Computed values

compound, symmetry, system, functional, result, measured
CsAlF4, P-62m, (10-10) surface, r²SCAN+rVV10, ionization potential (IP) 7.33 eV, -
Zr2HfN, Cmc21, -, "the Boltzmann equation for a metal (on r²SCAN's electron-phonon coupling, with PBEsol's spin-orbit correction)", "electronic mean free path ℓ at T = 300 K from r²SCAN, with any spin–orbit coupling correction included 3.9 nm; ρph(300 K) from r2SCAN with any SOC correction 64.90 μΩ-cm; 300 K resistivity of 8-nm-wide square nanowires from r2SCAN, corrected for spin-orbit interaction where applicable 49.6 μΩ-cm; Drude relaxation time at 300 K 12.4 fs; resistivity along the most resistive direction divided by that along the least resistive (r²SCAN, any spin-orbit correction included) 3.72; minimum over directions of the phonon-limited resistivity ρ at 300 K (r2SCAN, with SOC correction if any) 39.10 μΩ-cm", -
Bi4Ag3Ba2Li, P-4m2, -, GGA-PBEsol, volume per atom 28.1 Å³/atom, -
rock-salt lead monosulfide, -, -, HSE06 hybrid DFT, computed Eg 0.86 eV, band gap = 0.42 eV (NaCl type)